Formula  Case  Theory  Remark  IR intensity per cell summed over both in-plane directions [km/mol]
Q³ α-cristobalite SiO2(101) surface (4.9 SiOH nm⁻²)  band of the Si-O stretch of O bonded to Ga and Si (mixed with the Ga-O stretch of O bonded to Ga and Si; one mode per cell) at the reacting site after the step Ga-O-H* + HfCl4 → Ga-O-HfCl3* + HCl (earlier: GaMe3 binds at O-H and loses Me as CH4, then H2O replaces the grafted group's Me with OH, releasing CH4 (twice)), A_cell = 1.6 nm²  DFT-PBEsol  not checked against measurements; another conformer than in r2SCAN+rVV10; the product may have lower forms; rough, from few k-points  120